trigonal ReMoWSe9 (P3m1) was studied in DFT-PBE, where its lowest zone-centre optic mode frequency (negative when imaginary) equals -50.79 cm-1. orthorhombic Hf2SnGeO8 (Immm) (ε_[100] = +1.2%, uniaxial) was studied in DFT-PBEsol, where its lowest zone-centre optic mode frequency (negative when imaginary) equals 42.15 cm-1, its ⟨ε_∞⟩ equals 4.644 and its zero-frequency electronic refractive index (directional average) equals 2.155. monoclinic SnGe (C2/m) was studied in DFT-PBEsol, where its lowest zone-centre optic mode frequency (negative when imaginary) equals 45.85 cm-1. Al2AsP (P3m1) (+1.5% biaxial strain in the (10-10) plane) was studied in SevenNet-0 (machine-learned potential), where its lowest zone-centre optic mode frequency (negative when imaginary) equals 100.9 cm-1.